Calculated properties

Formula, Symmetry, Method, Formation energy per atom [eV per atom]
K3Ce2ScS6, C2/m, r²SCAN+rVV10, -2.09
Sr2Ga5Al3, P-4m2, DFT-r2SCAN, -0.40
Sc4TiAl3, P4/mmm, DFT-r2SCAN, -0.39
La₂Au₃As₃, "P6₃/mcm, No. 193", r²SCAN+rVV10, -0.82